TaLiO<sub>3</sub> in R3c, structure type LiNbO<sub>3</sub>, compressive load ∥ [0001], other σ<sub>ij</sub> = 0 | r2SCAN (remark: past the first instability in r2SCAN) | distance between the Ta-O neighbours that the load stretches most (at 26% compressive strain): 2.051 Å | distance between the Ta-O neighbours that the load stretches most (at 28% compressive strain): 2.070 Å | distance between the Ta-O neighbours that the load stretches most (at 28.5% compressive strain): 2.084 Å | distance between the Ta-O neighbours that the load stretches most (at 29% compressive strain): 2.091 Å | distance between the Ta-O neighbours that the load stretches most (at 29.5% compressive strain): 2.102 Å | distance between the Ta-O neighbours that the load stretches most (at 30% compressive strain): 2.105 Å